First-principles data

[DFT-r2SCAN] AlAsGaN (Pmn2₁): volume = 16.2 Å³ per atom
[MACE-MPA-0 (machine-learned potential)] TiVN (P4/nmm): volume = 11.0 Å³ per atom